DFT results

With HSE06 hybrid DFT, we obtain for CsSrCl3 [Cmcm] a computed band-gap energy of 6.80 eV.